Simulation summary

Compound  Symmetry  System  Theory  Remark  Result
UMoC2  Pnma, no. 62  -  DFT (r2SCAN)  -  magnetic moment 0.00 μB per atom
Hf3N  R-3c, no. 167  -  r2SCAN, for the best-conducting or the mean polarisation  above a zero of ε1 at 0.75 eV that is too damped to count  lowest plasmon energy for the electric field along the most conductive direction or averaged over directions 13.89 eV
Sc4Zn  C2/m  wavelength: 633, thickness: 10  DFT (r2SCAN)  -  CIE b* 1; C*ab 2; solar absorption efficiency of a flat surface 44 %; visible light transmission (VLT) at 10 nm film thickness 29 %; energy width of the hyperbolic regime 0.00 eV; reflectance difference between polarizations at 633 nm 3 points
orthorhombic LiGaS2  -  -  an independent-particle absorption spectrum (r2SCAN, shifted to HSE06's gap)  -  calculated blueshift of the optical absorption onset from the electronic band gap 0.06 eV; birefringence value (Δn) at λ = 589 nm 0.020; n at 589 nm 2.22
ScSeBr  Pmmn, no. 59  -  HSE06, with r2SCAN's spin-orbit correction  -  calculated bandgap of the photodiode absorber 2.29 eV
Tb2Fe5Co12  R-3m, no. 166  -  r2SCAN+DMFT at 600 K with a fixed double counting, paramagnetic, from the conductivity under 0.5 eV  -  plasma energy ħω_p from σ1(ω) below 0.5 eV in dynamical mean-field theory 5.02 eV
SrCa2Lu6O12  P-6, no. 174  -  Boltzmann equation in r2SCAN  -  ratio of coherence conductivity κc to total lattice thermal conductivity κL at 300 K (BTE with the r2SCAN functional) 22.25 %; max/min LTC anisotropy at 300 K (DFT-r2SCAN + BTE) 2.79; lattice contribution to the thermal conductivity along the least conducting axis at 300 K, calculated by solving the BTE with the r²SCAN functional 1.39 W/(m K); average phonon linewidth-to-frequency ratio at 300 K from the Boltzmann transport equation with r2SCAN 4.73 %; r²SCAN-calculated mean κph at 300 K 2.21 W/(m K)
ordered Mg0.2Zn0.8Se  P3m1, no. 156  -  r2SCAN+rVV10, an upper bound  -  stabilisation energy of the polar phase relative to the non-polar reference 143.7 meV per atom; polarization switching barrier 186.4 meV per atom